1. ferroelectric LiNbO₃, Br substituting for O: DFT-r2SCAN Bader charge of the Br atom (defect charge +7) 2.11 e, Bader charge of the Br atom (defect charge +5) 1.22 e, Bader charge of the Br atom (defect charge +1) -0.59 e